[r²SCAN+rVV10//rev-vdW-DF2] SiH2I on Ru/Si-terminated RuSi(110) (CsCl prototype) (remark: the same calculation in rev-vdW-DF2 missed its lab check): formation energy taking SiH4(g), HI(g) and H2(g) as reference states = -2.42 eV
[HSE06] N on O's site in amorphous Ga-Zn oxide (Ga:Zn = 1:1), at an O site originally bonded to Ga at 1.80 Å, Zn at 1.85 Å, Zn at 1.96 Å, Fermi level at the conduction band minimum, against ½N2 and ½O2 (remark: a learned potential made the glass; not checked against measurements, and a related check on crystals missed; a single hole may be bound too weakly; one site in one model): formation energy in charge state 0 = 4.63 eV
[optB88-vdW//rev-vdW-DF2] O-precovered Ir(111) (3.9 O per nm²) with adsorbed CH2CCHC, surface cell area 1.03 nm² (remark: the same calculation in rev-vdW-DF2 missed its lab check on clean surfaces): energy of formation from CH4(g) and H2(g) = 4.29 eV, adsorption energy difference from the bare surface (positive if weaker) = 0.56 eV
[r²SCAN+rVV10//rev-vdW-DF2] CH3CH(C)NC(CH3)O/Co(0001) adsorption system (remark: the same calculation in rev-vdW-DF2 missed its lab check): formation energy referenced to gas-phase CH4, NH3, H2O and H2 = 5.56 eV
[r²SCAN+rVV10//rev-vdW-DF2] adsorbed SiH2F on the Ni-terminated (100) surface of δ-Ni2Si (axis convention b < a < c) (remark: the same calculation in rev-vdW-DF2 missed its lab check): formation energy taking HF(g), SiH4(g) and H2(g) as reference states = -3.42 eV
[HSE06] nitrogen substituting for oxygen in amorphous gallium zinc oxide with Ga:Zn = 1:5, oxygen position formerly bound to gallium (1.80 Å) and zinc (1.89, 1.98 Å), electron chemical potential at the CBM, atomic references ½N2 and ½O2 (remark: a learned potential made the glass; not checked against measurements, and a related check on crystals missed; a single hole may be bound too weakly; one site in one model): formation energy in charge state 0 = 4.48 eV
[r²SCAN+rVV10//rev-vdW-DF2] Ti(CH3)F3 adsorbate on Al3Ti(110), Al-terminated (remark: the same calculation in rev-vdW-DF2 missed its lab check): ΔE_form (ref. Ti(s), CH4(g), HF(g), H2(g)) = -6.29 eV
[RPBE//rev-vdW-DF2] SiCl adsorbed on Si/Ti-terminated C54-TiSi2(131) (axes a < b < c) (remark: the same calculation in rev-vdW-DF2 missed its lab check; some starts fell apart, so it may be short-lived): formation energy taking SiH4(g), HCl(g) and H2(g) as reference states = -1.36 eV
[r²SCAN+rVV10//rev-vdW-DF2] N/Ti-terminated TiN(100) with adsorbed Ti(NH) (remark: the same calculation in rev-vdW-DF2 missed its lab check): formation energy referenced to solid Ti and gas-phase NH3 and H2 = 0.74 eV
[HSE06] interstitial O in amorphous In-Ga-Zn oxide (In:Ga:Zn = 1:2:1), at a site where it rests at charge 0 as a peroxide ion, with O bonded to Zn at 2.00 Å, Zn at 2.03 Å, Zn at 2.14 Å, and O bonded to Ga at 2.03 Å, Fermi level at the conduction band minimum, against ½O2 (remark: a learned potential made the glass; not checked against measurements, and a related check on crystals missed; a single hole may be bound too weakly; one site in one model): formation energy in charge state -1 = 0.54 eV
[RPBE//rev-vdW-DF2] cyclo[C(CH2CH3)CH2CH2CH2CH2]* on Ru(0001) (remark: the same calculation in rev-vdW-DF2 missed its lab check; some starts fell apart, so it may be short-lived): energy of formation from CH4(g) and H2(g) = 7.26 eV
[rev-vdW-DF2] Al(acac) adsorbed on Al-terminated θ-CuAl2(001), acac: acetylacetonate (remark: this method missed its lab check; the surface itself rearranges): ΔE_form (ref. Al(s), CH4(g), H2O(g), H2(g)) = 3.00 eV
[r²SCAN+rVV10//rev-vdW-DF2] Ru(cyclo[C(CHCH3)CHCHCHCH])(EtCp) adsorbed on Al-terminated RuAl(100) (remark: the same calculation in rev-vdW-DF2 missed its lab check; a bond is so stretched that an adsorbate may be little more than its pieces): formation energy referenced to solid Ru and gas-phase CH4 and H2 = 14.55 eV
[HISS] nitrogen substituting for oxygen in amorphous indium gallium oxide with In:Ga = 1:1, on a threefold O site with Ga neighbors at 1.85, 1.88 and 2.04 Å in the pristine host, Fermi energy at the conduction band edge, with respect to ½N2 and ½O2 (remark: a learned potential made the glass; not checked against measurements, and a related check on crystals missed; one site in one model): formation energy in charge state +1 = 5.42 eV, formation energy in charge state -1 = 3.81 eV
[r²SCAN+rVV10//rev-vdW-DF2] SiICH2CHCH2/RhSi(011) (MnP-type, Si-terminated, axes b < a < c) (remark: the same calculation in rev-vdW-DF2 missed its lab check): formation energy referenced to gas-phase CH4, SiH4, HI and H2 = 0.40 eV
[RPBE//rev-vdW-DF2] cyclo[C(CCO)CCHCHCH]* on Rh(211) (remark: the same calculation in rev-vdW-DF2 missed its lab check): formation energy taking H2O(g), CH4(g) and H2(g) as reference states = 10.20 eV
[optB88-vdW//rev-vdW-DF2] adsorbed MoO2(NH3) on β-phase Mo2N(001) with a mixed Mo–N termination (remark: the same calculation in rev-vdW-DF2 missed its lab check): ΔE_form (ref. Mo(s), NH3(g), H2O(g), H2(g)) = -3.42 eV
[HSE06] interstitially incorporated O2 molecule in amorphous-phase Ga2O3, site: beside a void, form at q = 0: triplet O2, metal bonds: none on either O, EC − EF = 0 eV, reference: O2(g) (remark: a learned potential made the glass; not checked against measurements, and a related check on crystals missed; without dispersion; one site in one model): formation energy in charge state 0 = 1.41 eV, formation energy in charge state -1 = 0.36 eV, formation energy in charge state -2 = -0.68 eV
[DD-PBE0] a-In-Ga-O (In:Ga = 1:2) containing an Cl_i defect, at a site where it rests at charge -1 as a chloride ion, with Cl bonded to Ga at 2.33 Å, Fermi level at the conduction band minimum, against ½Cl2 (remark: a learned potential made the glass; not checked against measurements; one site in one model; includes a lasting rearrangement of the glass): formation energy in charge state -1 = -0.75 eV
[HSE06] an interstitial H2 molecule in amorphous In-Ga-Zn oxide (In:Ga:Zn = 1:1:2), mean over sites beside voids, Fermi level at the conduction band minimum, against H2 gas (remark: a learned potential made the glass; not checked against measurements): defect formation energy (DFE) for q = 0, H2 in molecular form = 0.21 eV
[r²SCAN+rVV10//rev-vdW-DF2] Al(CH3)2 adsorbed on (110)-oriented, Al/Ni-terminated NiAl after prior adsorption of 7.5 Cl atoms per nm², surface cell area 0.94 nm² (remark: the same calculation in rev-vdW-DF2 missed its lab check on clean surfaces; the layer rearranges into a higher form than its reference, and a lower one may exist): formation energy referenced to solid Al and gas-phase CH4 and H2 = 0.19 eV, adsorption energy difference from the bare surface (positive if weaker) = 0.01 eV
[rev-vdW-DF2] Ti(CH3CH(CH3)O)/Ti5Si3(0001) (Si/Ti termination) (remark: this method missed its lab check; the program warned about an electronic state): ΔE_form (ref. Ti(s), CH4(g), H2O(g), H2(g)) = -0.23 eV
[RPBE//rev-vdW-DF2] Ir(CO) adsorbed on Si-terminated IrSi(011) (axes b < a < c) (remark: the same calculation in rev-vdW-DF2 missed its lab check): ΔE_form (ref. Ir(s), CH4(g), H2O(g), H2(g)) = 1.61 eV
[RPBE//rev-vdW-DF2] Ti(CH3) adsorbed on Al-terminated γ-TiAl(110) (remark: the same calculation in rev-vdW-DF2 missed its lab check; may include the slab's own magnetism): formation energy referenced to solid Ti and gas-phase CH4 and H2 = 0.70 eV
[rev-vdW-DF2] CH3C(CH3)NC(CH3)NC(CH2)CH2 adsorbed on Cu(111) (remark: this method missed its lab check): formation energy taking CH4(g), NH3(g) and H2(g) as reference states = 8.35 eV
[HISS] a-Ga-Zn-O (Ga:Zn = 2:1) containing an O_i defect, peroxide site, bond lengths at q = 0: O–Ga 2.04 and 2.21 Å on one end, O–Zn 1.94 Å and O–Ga 2.03 Å on the other, EF = EC, μ_O = ½E(O2) (remark: a learned potential made the glass; not checked against measurements, and a related check on crystals missed; one site in one model): formation energy in charge state 0 = 1.32 eV, formation energy in charge state -2 = -3.00 eV
[HSE06] one N atom replacing one O atom in amorphous In-Ga-Zn oxide (In:Ga:Zn atomic ratio 10:1:1), site mean, EF set to the CBM, μ values = ½E(N2) and ½E(O2) (remark: a learned potential made the glass; not checked against measurements, and a related check on crystals missed; a single hole may be bound too weakly): formation energy in charge state 0 = 4.65 eV
[RPBE//rev-vdW-DF2] cyclo[CH(SiCl2)CHCHCHCH] ring on Si-terminated MoSi2(112) (tetragonal phase) (remark: the same calculation in rev-vdW-DF2 missed its lab check; the surface itself rearranges): formation energy referenced to gas-phase HCl, SiH4, CH4 and H2 = 4.62 eV
[RPBE//rev-vdW-DF2] W((CH3)3CN)2(CH3NCH2)(N(CH3)2) adsorbed on Si-terminated tetragonal WSi2(112) (remark: the same calculation in rev-vdW-DF2 missed its lab check): ΔE_form (ref. W(s), CH4(g), NH3(g), H2(g)) = 13.11 eV
[HISS] one added water molecule (whole or as two hydroxyls) in amorphous In-Zn oxide (In:Zn = 1:3), at a site beside a void where it rests at charge 0 as two hydroxyls, with O bonded to Zn at 1.95 Å, Zn at 2.09 Å, Zn at 2.13 Å, and O bonded to Zn at 2.01 Å, In at 2.19 Å, Zn at 2.46 Å, Fermi level at the conduction band minimum, against water vapour (remark: a learned potential made the glass; not checked against measurements, and a related check on crystals missed; without dispersion; one site in one model; includes a lasting rearrangement of the glass): formation energy in charge state 0 = -0.77 eV
[HSE06 (relaxed in HSE06)] interstitial F in amorphous In-Ga oxide (In:Ga = 3:1), at a site where it rests at charge -1 as a fluoride ion, with F bonded to In at 2.25 Å, In at 2.36 Å, In at 2.37 Å, Fermi level at the conduction band minimum, against ½F2 (remark: a learned potential made the glass; not checked against measurements; one site in one model): formation energy in charge state -1 = -2.74 eV
[HSE06] amorphous InGaZnO4 with an O vacancy, 5-site average, 3 In + 1 Zn around O, EF = E_CBM, chemical potential from ½O2 (remark: a learned potential made the glass; not checked against measurements; some of its traps are shallow in r2SCAN, and may ionise in a larger cell): formation energy in charge state 0 = 3.32 eV